Computed values

Pd2ICl3 (P1) / r2SCAN+rVV10 / mass per unit volume: 5.02 g/cm^3 / energy relative to competing phases: 23 meV/atom / E_coh per atom: 2.96 eV/atom
Rb3Na8Ca2H7 (I4/mmm) / r2SCAN / mass per unit volume: 1.58 g/cm^3 / energy relative to competing phases: 30 meV/atom / E_coh per atom: 1.83 eV/atom / density of states at the Fermi level: 0.23 per eV per atom
YRh6Si4 (P-6m2) / r2SCAN / mass per unit volume: 8.60 g/cm^3 / energy relative to competing phases: -35 meV/atom / E_coh per atom: 6.09 eV/atom / density of states at the Fermi level: 0.33 per eV per atom
Ba2LaN2Cl (Cm), spin polarisation off / r2SCAN+rVV10 / mass per unit volume: 5.55 g/cm^3 / E_coh per atom: 4.87 eV/atom
antifluorite Be2C / r2SCAN / mass per unit volume: 2.46 g/cm^3 / energy relative to competing phases: -273 meV/atom / E_coh per atom: 5.35 eV/atom [expt.: density 2.4 g/cm³, cohesive energy 5.12 eV per atom (cubic, atomization energy from thermochemical data at 298 K)]
TlPo (Fm-3m) / r2SCAN / mass per unit volume: 9.81 g/cm^3 / energy relative to competing phases: 102 meV/atom / E_coh per atom: 2.26 eV/atom / density of states at the Fermi level: 0.53 per eV per atom
RaBaAu (R3m) / r2SCAN / mass per unit volume: 5.93 g/cm^3 / energy relative to competing phases: 8 meV/atom / E_coh per atom: 2.84 eV/atom / density of states at the Fermi level: 0.95 per eV per atom
Li9Hg (P4/mmm) / r2SCAN / mass per unit volume: 2.19 g/cm^3 / energy relative to competing phases: 26 meV/atom / E_coh per atom: 1.56 eV/atom / density of states at the Fermi level: 0.41 per eV per atom
Mg3GaH (Pm-3m) / r2SCAN / mass per unit volume: 2.98 g/cm^3 / energy relative to competing phases: 145 meV/atom / E_coh per atom: 2.09 eV/atom / density of states at the Fermi level: 0.25 per eV per atom
LiInHPO3 (C2) / r2SCAN+rVV10 / mass per unit volume: 3.43 g/cm^3 / energy relative to competing phases: 83 meV/atom / E_coh per atom: 4.44 eV/atom
Hf2InC MAX phase (P6_3/mmc) / r2SCAN+rVV10 / mass per unit volume: 11.54 g/cm^3 / energy relative to competing phases: -34 meV/atom / E_coh per atom: 6.77 eV/atom / density of states at the Fermi level: 0.23 per eV per atom [expt.: density 11.57 g/cm³ (theoretical density from lattice parameters)]
BaNiAs (P63/mmc) / r2SCAN / mass per unit volume: 6.27 g/cm^3 / energy relative to competing phases: 77 meV/atom / E_coh per atom: 4.00 eV/atom / density of states at the Fermi level: 0.77 per eV per atom
LaCo3O6 (C2/m) / r2SCAN+U / mass per unit volume: 5.90 g/cm^3 / energy relative to competing phases: 6 meV/atom
rock-salt ErS / r2SCAN / mass per unit volume: 8.22 g/cm^3 / density of states at the Fermi level: 0.41 per eV per atom [expt.: density 8.38 g/cm³]
LiAuGe (F-43m) / r2SCAN / mass per unit volume: 8.46 g/cm^3 / energy relative to competing phases: 95 meV/atom / E_coh per atom: 3.24 eV/atom / density of states at the Fermi level: 0.40 per eV per atom
ZrHg3SiTe (P4/nmm) / r2SCAN / mass per unit volume: 9.41 g/cm^3 / energy relative to competing phases: 3 meV/atom / E_coh per atom: 2.78 eV/atom / density of states at the Fermi level: 0.19 per eV per atom
MgGe3Te4 (R3m) / r2SCAN / mass per unit volume: 5.71 g/cm^3 / E_coh per atom: 3.07 eV/atom
Tl3(SeO3)F (R3m) / r2SCAN+rVV10 / mass per unit volume: 7.79 g/cm^3 / E_coh per atom: 3.56 eV/atom
LaAcBr2 (P-3m1) / r2SCAN+rVV10 / mass per unit volume: 7.26 g/cm^3 / energy relative to competing phases: 52 meV/atom / E_coh per atom: 4.31 eV/atom / density of states at the Fermi level: 0.42 per eV per atom
KMg2In4 (Cmmm) / PBE / mass per unit volume: 4.55 g/cm^3 / energy relative to competing phases: 44 meV/atom / E_coh per atom: 1.96 eV/atom / density of states at the Fermi level: 0.47 per eV per atom
BaCu (P6_3/mmc) / r2SCAN+rVV10 / mass per unit volume: 4.79 g/cm^3 / energy relative to competing phases: -14 meV/atom / E_coh per atom: 3.20 eV/atom / density of states at the Fermi level: 0.51 per eV per atom
Tl3BrCl2 (P-3m1) / r2SCAN / mass per unit volume: 7.15 g/cm^3 / energy relative to competing phases: 7 meV/atom / E_coh per atom: 2.80 eV/atom
PrOF (R-3m) / r2SCAN+rVV10 / mass per unit volume: 6.39 g/cm^3 / energy relative to competing phases: -54 meV/atom [expt.: PrOF (phase not stated): density 6.4 g/cm³]
Y2MgO4 (Fd-3m) / r2SCAN / mass per unit volume: 4.41 g/cm^3 / energy relative to competing phases: 189 meV/atom / E_coh per atom: 6.47 eV/atom